Computed values

Compound, Case, Theory, Remark, Reaction enthalpy at 298 K [eV]
the reaction 1/2 [RuCl4]2(g) + 2 [AlH(CH3)2]2(g) → Ru(s) + 4 Al(CH3)2Cl(g) + 2 H2(g), -, ωB97M(2) with measured sublimation enthalpies, the same calculation in ωB97M-V missed its lab check, -5.72
reaction Mo(C6H6)(CO)3(g) + O3(g) → Mo(s) + C6H6(g) + 3 CO2(g), -, ωB97M-V with measured sublimation enthalpies, this method missed its lab check, -10.31
the reaction WOCl4(g) + 4 SiH3N(CH3)2(g) → WSi2(s) + 3 CH3NCH2(g) + 2 SiCl2(g) + HCN(g) + CO(g) + 10 H2(g), -, ωB97M(2) with measured sublimation enthalpies and rev-vdW-DF2's formation energy of the solid, the same calculation in ωB97M-V missed its lab check, 7.19
reaction Rh(EtCp)(chd)(g) + 69/2 H2O2(g) → Rh(s) + 13 CO2(g) + 43 H2O(g), "chd: 1,3-cyclohexadiene", ωB97M(2) with measured sublimation enthalpies, the same calculation in ωB97M-V missed its lab check, -114.07
the reaction TiCpCl3(g) + 2 SiCl4(g) + 8 H2(g) → TiSi2(s) + 5/2 C2H4(g) + 11 HCl(g), -, ωB97M(2) with measured sublimation enthalpies and rev-vdW-DF2's formation energy of the solid, the same calculation in ωB97M-V missed its lab check, 8.66
the reaction Ni(iPr-dad)2(g) + 3 Al(N(CH3)2)3(g) → NiAl3(s) + 3 HN(CH3)2(g) + 6 CH3CCH(g) + 10 HCN(g) + 31/2 H2(g), "iPr-dad: 1,4-diisopropyl-1,4-diazabutadiene", ωB97M(2) with measured sublimation enthalpies and rev-vdW-DF2's formation energy of the solid, the same calculation in ωB97M-V missed its lab check, 28.67
reaction Co(CH2CHCH2)(CO)3(g) + 2 SiH3N(CH3)2(g) → CoSi2(s) + 2 CH3NCH2(g) + 3/2 C2H2(g) + 3 CO(g) + 5 H2(g), -, ωB97M(2) with measured sublimation enthalpies and rev-vdW-DF2's formation energy of the solid, the same calculation in ωB97M-V missed its lab check, 7.85
the reaction 2/3 Ru3(CO)12(g) + 6 SiH2I2(g) → Ru2Si3(s) + 3 SiI4(g) + 8 CO(g) + 6 H2(g), -, ωB97M(2) with measured sublimation enthalpies and rev-vdW-DF2's formation energy of the solid, the same calculation in ωB97M-V missed its lab check, 1.46
the reaction IrF6(g) + 3 HCHO(g) → Ir(s) + 3 CO(g) + 6 HF(g), -, ωB97M(2) with measured sublimation enthalpies, the same calculation in ωB97M-V missed its lab check, -7.06
Pt(CH2CHCH2)2(g) + 1/2 Si2H6(g) → PtSi(s) + 2 CH3CHCH2(g) + 1/2 H2(g), -, ωB97M-V with measured sublimation enthalpies and rev-vdW-DF2's formation energy of the solid, this method missed its lab check, -3.87
MoSi2(s) formation via MoCl5(g) + 13/4 SiH3CH3(g) → MoSi2(s) + 5/4 SiCl4(g) + 13/4 H2(g) + 13/4 CH4(g), -, CCSD(T) with measured sublimation enthalpies and rev-vdW-DF2's formation energy of the solid, -, -7.55
reaction NiCp(NO)(g) + 4 SiH3Cl(g) → NiSi2(s) + 2 SiCl2(g) + 2 C2H2(g) + CO(g) + 5 H2(g) + NH3(g), -, ωB97M-V with measured sublimation enthalpies and rev-vdW-DF2's formation energy of the solid, this method missed its lab check, 1.75
reaction [Al(N(CH3)2)3]2(g) + 1/2 [RhCl3]2(g) → RhAl(s) + AlCl3(g) + 6 CH3NCH2(g) + 3 H2(g), -, ωB97M(2) with measured sublimation enthalpies and rev-vdW-DF2's formation energy of the solid, the same calculation in ωB97M-V missed its lab check, 2.96
reaction 2 NiCp(NO)(g) + SiCl4(g) + 8 H2(g) → Ni2Si(s) + 2 CpH(g) + 4 HCl(g) + 2 NH3(g) + 2 H2O(g), -, ωB97M(2) with measured sublimation enthalpies and rev-vdW-DF2's formation energy of the solid, the same calculation in ωB97M-V missed its lab check, -4.02
reaction 3 IrCp(CO)2(g) + 5/2 SiH2Cl2(g) → Ir3Si(s) + 3 CpH(g) + 3/2 SiCl2(g) + 6 CO(g) + 2 HCl(g), -, CCSD(T) with measured sublimation enthalpies and rev-vdW-DF2's formation energy of the solid, -, 5.04
reaction 3/2 [RhCl3]2(g) + 17/6 Si3H8(g) → Rh3Si4(s) + 9/2 SiCl2(g) + 34/3 H2(g), -, CCSD(T) with measured sublimation enthalpies and rev-vdW-DF2's formation energy of the solid, -, -14.35